DFT-PBEsol gives magnesium zinc oxide (Mg3ZnO4) in Pmmm (8 GPa) (remark: without LO-TO splitting) a highest-frequency Γ mode without LO–TO splitting of 593 cm^-1. DFT-PBEsol predicts that NbVW2 in P4/mmm has an intrinsic resistivity at 300 K of 5.7 μΩ cm.